First-principles data

Formula & Space group & System & Method & Formation energy [eV/atom] & measured \\
\hline
monoclinic ScGe3N5 & P2_1/m & spin-unpolarized & DFT-r2SCAN & -0.55 & - \\
trigonal Al4LaSi3 & P-3m1 & - & DFT-r2SCAN & -0.18 & - \\
tetragonal ordered MgTe0.8S0.2 & I-4 & - & r2SCAN+rVV10 & -1.14 & - \\
hexagonal TlPd3 & P6_3/mmc & - & DFT (LDA) & -0.22 & - \\
tetragonal ZrO2 & I4/mmm & - & DFT-r2SCAN & -3.58 & ZrO2 (phase not stated): formation enthalpy = -258.2 kcal/mol (298 K) \\
GaSnTaO6 & P42nm & - & r2SCAN+rVV10 & -2.45 & - \\
monoclinic Ba2CuO5B & P2/m & - & DFT-r2SCAN & -2.38 & - \\
monoclinic GeSe3S & P2_1 & - & r2SCAN+rVV10 & -0.16 & - \\